{"formula": "Y5Ga2Si2", "sg": "Cmce", "xc": "DFT-r2SCAN", "ρ × λ (worst axis) [×10⁻¹⁶ Ω m²]": 34.6}
{"formula": "SrIrIn", "sg": "C2/m", "xc": "DFT-r2SCAN", "ρ × λ (worst axis) [×10⁻¹⁶ Ω m²]": 37.8}
{"formula": "Sr2IrPd3Ge4", "sg": "P-4m2", "xc": "DFT-r2SCAN", "ρ × λ (worst axis) [×10⁻¹⁶ Ω m²]": 67.5}
{"formula": "Ti8FeZn3", "sg": "P4/mmm", "xc": "DFT-r2SCAN", "ρ × λ (worst axis) [×10⁻¹⁶ Ω m²]": 46.3}
{"formula": "Y3FeCo6Ni2", "sg": "R-3m", "xc": "DFT-r2SCAN", "ρ × λ (worst axis) [×10⁻¹⁶ Ω m²]": 16.4, "current spin polarization [%]": 40}
{"formula": "Cu3BrCl3", "sg": "P6_3/m", "xc": "r2SCAN+U+rVV10", "ρ × λ (worst axis) [×10⁻¹⁶ Ω m²]": 69.3, "current spin polarization [%]": -20}
{"formula": "Y2MgPd2", "sg": "P4/mbm", "xc": "DFT-r2SCAN", "ρ × λ (worst axis) [×10⁻¹⁶ Ω m²]": 17.2}
{"formula": "Sc6Ir5Cu", "sg": "Cmmm", "xc": "DFT-r2SCAN", "ρ × λ (worst axis) [×10⁻¹⁶ Ω m²]": 20.9}
{"formula": "Fe4Pd3Pt", "sg": "Pmma", "xc": "DFT-r2SCAN", "ρ × λ (worst axis) [×10⁻¹⁶ Ω m²]": 11.9, "current spin polarization [%]": 63}
{"formula": "BaLa2Zn", "sg": "P4/mmm", "xc": "DFT-r2SCAN", "ρ × λ (worst axis) [×10⁻¹⁶ Ω m²]": 47.8}
{"formula": "PtAu2In6", "sg": "Immm", "xc": "DFT-r2SCAN", "ρ × λ (worst axis) [×10⁻¹⁶ Ω m²]": 12.4}
{"formula": "La3Si3Cl2", "sg": "C2/m", "xc": "r2SCAN+rVV10", "ρ × λ (worst axis) [×10⁻¹⁶ Ω m²]": 332}
{"formula": "Ca3Sc2Bi4", "sg": "C2/m", "xc": "r2SCAN+rVV10", "ρ × λ (worst axis) [×10⁻¹⁶ Ω m²]": 378}
{"formula": "Zr6PdN", "sg": "P-1", "xc": "DFT-r2SCAN", "ρ × λ (worst axis) [×10⁻¹⁶ Ω m²]": 25.0}
{"formula": "ErCd2", "sg": "P6/mmm", "xc": "DFT-r2SCAN", "ρ × λ (worst axis) [×10⁻¹⁶ Ω m²]": 14.4}
{"formula": "BaMg2Au4Zn", "sg": "R-3m", "xc": "DFT-r2SCAN", "ρ × λ (worst axis) [×10⁻¹⁶ Ω m²]": 38.5}
{"formula": "La6Ga2Al", "sg": "Immm", "xc": "DFT-r2SCAN", "ρ × λ (worst axis) [×10⁻¹⁶ Ω m²]": 50.6, "current spin polarization [%]": 8}
{"formula": "Mg6RhAg5", "sg": "Immm", "xc": "DFT-r2SCAN", "ρ × λ (worst axis) [×10⁻¹⁶ Ω m²]": 13.8}
{"formula": "Sc2Au3Ga5", "sg": "Cmc21", "xc": "DFT-r2SCAN", "ρ × λ (worst axis) [×10⁻¹⁶ Ω m²]": 59.6}
{"formula": "ErCuIn", "sg": "P-62m", "xc": "DFT-r2SCAN", "ρ × λ (worst axis) [×10⁻¹⁶ Ω m²]": 40.4}
{"formula": "AuV2Te6", "sg": "C2/m", "xc": "r2SCAN+rVV10", "ρ × λ (worst axis) [×10⁻¹⁶ Ω m²]": 142}
{"formula": "Zr3VRu4", "sg": "P4/mmm", "xc": "DFT-r2SCAN", "ρ × λ (worst axis) [×10⁻¹⁶ Ω m²]": 27.4}
{"formula": "Y2AuSi", "sg": "Amm2", "xc": "DFT-r2SCAN", "ρ × λ (worst axis) [×10⁻¹⁶ Ω m²]": 54.9}
{"formula": "La2Au2SnGe", "sg": "P3m1", "xc": "DFT-r2SCAN", "ρ × λ (worst axis) [×10⁻¹⁶ Ω m²]": 278}
{"formula": "La2Pd3Ga5", "sg": "Ibam", "xc": "DFT-r2SCAN", "ρ × λ (worst axis) [×10⁻¹⁶ Ω m²]": 29.4}
{"formula": "Hf2FeZn", "sg": "P4/mmm", "xc": "DFT-r2SCAN", "ρ × λ (worst axis) [×10⁻¹⁶ Ω m²]": 17.8, "current spin polarization [%]": 49}
{"formula": "BaPt6B4", "sg": "P-3m1", "xc": "DFT-r2SCAN", "ρ × λ (worst axis) [×10⁻¹⁶ Ω m²]": 19.3}
{"formula": "Sc4RhAg3", "sg": "P4/mmm", "xc": "DFT-r2SCAN", "ρ × λ (worst axis) [×10⁻¹⁶ Ω m²]": 10.6}
{"formula": "MoRhPt", "sg": "I4mm", "xc": "DFT-r2SCAN", "ρ × λ (worst axis) [×10⁻¹⁶ Ω m²]": 18.4}
{"formula": "CaZn5Al2", "sg": "Immm", "xc": "DFT-r2SCAN", "ρ × λ (worst axis) [×10⁻¹⁶ Ω m²]": 18.1}
{"formula": "Y3Ag3Ge2Si", "sg": "P-62m", "xc": "DFT-r2SCAN", "ρ × λ (worst axis) [×10⁻¹⁶ Ω m²]": 246}
{"formula": "Ba6PtN", "sg": "P-31m", "xc": "r2SCAN+rVV10", "ρ × λ (worst axis) [×10⁻¹⁶ Ω m²]": 82.1, "current spin polarization [%]": -23}